HSE06@PBE run on (010)-oriented HfSiO4 surface (space group No. 65), 12.9 Å thick layer finished: ionization potential = 8.52 eV
PBE0@PBE run on (110)-oriented zincblende CdSe surface (space group No. 216), 10.8 Å thick layer finished: ionization potential = 6.60 eV [experimental value: CdSe (phase not stated): ionisation energy = 6.62 eV (single crystal, (110) face, 1x1 surface)]